Simulation summary

[HSE06] LaBiIn2O6 [Pmn21, No. 31]: E_form = -1.95 eV atom⁻¹
[r2SCAN+rVV10] Nb2CCl2 MXene [P-3m1, No. 164]: E_form = -1.25 eV atom⁻¹
[r2SCAN] Hf3C2N [P-3m1, No. 164]: E_form = -1.44 eV atom⁻¹
[r2SCAN] ZrCu4Zn [F-43m, No. 216]: E_form = -0.18 eV atom⁻¹
[r2SCAN] Lu2Si2O7 [C2/m, No. 12]: E_form = -3.48 eV atom⁻¹
[r2SCAN] Ba3MoO6 [P21/c]: E_form = -2.79 eV atom⁻¹
[r2SCAN] La3BiO7 [Cmcm, No. 63]: E_form = -2.93 eV atom⁻¹
[r2SCAN] W26C27 [P-6m2]: E_form = -0.06 eV atom⁻¹
[r2SCAN] CaO2 [C2/c, No. 15]: E_form = -2.16 eV atom⁻¹ [observed: CaO2 (CaC2 type, I4/mmm): formation enthalpy -157.5 kcal/mol (298 K)]
[r2SCAN] Hf2Bi [I4/mmm]: E_form = -0.17 eV atom⁻¹
[r2SCAN] Pb2GeO6 [P321, No. 150]: E_form = -1.25 eV atom⁻¹
[r2SCAN] cubic Sr2FeMoO6: E_form = -2.59 eV atom⁻¹
[HSE06] Y13HfGe7Se7 [R3, No. 146]: E_form = -1.53 eV atom⁻¹
[r2SCAN+rVV10] TiTaO4 [P2/m, No. 10]: E_form = -2.94 eV atom⁻¹
[r2SCAN+D4] YbSbSe3 [P21/c, No. 14]: E_form = -1.06 eV atom⁻¹
[HSE06] Hf4Ti11WO32 [P1, No. 1], without spin polarization: E_form = -3.18 eV atom⁻¹
[r2SCAN+rVV10] MgCdHfS4 [Imma, No. 74]: E_form = -1.47 eV atom⁻¹
[r2SCAN+rVV10] Ni5Zn3GaAs [Cm]: E_form = -0.26 eV atom⁻¹
[r2SCAN] Pd12Cu3Ge4 [I-43d, No. 220]: E_form = -0.29 eV atom⁻¹
[r2SCAN] TaAgAl [Cmme, No. 67]: E_form = -0.15 eV atom⁻¹
[r2SCAN] Ba2AlTaO6 [R-3m]: E_form = -3.27 eV atom⁻¹
[r2SCAN] CsB4O6 [R-3c]: E_form = -2.44 eV atom⁻¹
[r2SCAN+rVV10] Cs3Ga13As10 [R-3, No. 148]: E_form = -0.43 eV atom⁻¹
[HSE06] Hf2SnO5 [P21/c]: E_form = -3.01 eV atom⁻¹